Task: estimate the r2SCAN result for Cu2PtLa2 (#12).
Answer: states at Fermi level with spin-orbit coupling 0.58 per eV per atom and cohesive energy with spin-orbit coupling 4.69 eV/atom

Q: What does r2SCAN give for Pd12HfY3 (#123)?
A: The nearest neighbours (Hf–Pd) is 2.79 Å, the nearest neighbours (Pd–Pd) is 2.79 Å and the nearest neighbours (Y–Pd) is 2.87 Å.

Task: estimate the r2SCAN+rVV10 result for LiUPuSe4 (Imma).
Answer: volume 29.1 Å³ per atom

Q: What does r2SCAN give for ordered Ba0.5Ca2.5Mg2 (#123)?
A: The interband ε2 (0.5 eV) is 65, the interband ε2 (0.75 eV) is 24, the interband ε2 (1 eV) is 13, the interband ε2 (1.25 eV) is 13, the interband ε2 (1.5 eV) is 10 and the interband ε2 (2 eV) is 8.2.

Task: estimate the r2SCAN result for Al3Cr4Ti2C3 (#15).
Answer: formation energy -0.39 eV per atom

Task: estimate the r2SCAN+U+rVV10 shifted to the HSE06 gap result for MnTiF6·6H2O (#148).
Answer: refractive index at 589 nm (across c) 1.47 and refractive index at 589 nm (along c) 1.48

Q: What does r2SCAN+rVV10 give for C12H10N4 (#14)?
A: The volume is 9.6 Å³ per atom.

Q: What does r2SCAN+U shifted to the HSE06 gap give for CrYSr3O6 (#167)?
A: The onset of direct absorption at 1 per μm is 4.75 eV, the computed onset above band gap is 0.08 eV, the onset of direct absorption at 10 per μm is 4.84 eV, the direct absorption at 589 nm is 0.00 per μm and the efficiency of an ideal solar cell 0.5 μm thick by direct absorption is 0.0 %.

Task: estimate the r2SCAN result for Ni9La2Si (#65).
Answer: field gradient Vzz (La) 7.32 ×10²¹ V/m², field gradient's asymmetry (La) 0.44, quadrupole coupling size (La) 36.4 MHz, highest NQR line (La) 7.65 MHz, field gradient Vzz (Si) 1.66 ×10²¹ V/m² and field gradient's asymmetry (Si) 0.20

Task: estimate the r2SCAN result for Al9TaSc2 (#123).
Answer: unscreened plasma energy of free electrons 5.52 eV, lowest plasmon 16.29 eV, plasmonic quality −ε1/ε2 at 633 nm 0.17, sunlight absorbed by an opaque piece 37 %, daylight through a 10 nm film 23 % and width of hyperbolic range 0.00 eV

Task: estimate the r2SCAN result for LaNiIr2 (R-3m).
Answer: states at the Fermi level 0.65 per eV per atom

Task: estimate the r2SCAN result for Au6Ag2Cu (#12).
Answer: volume 16.9 Å³ per atom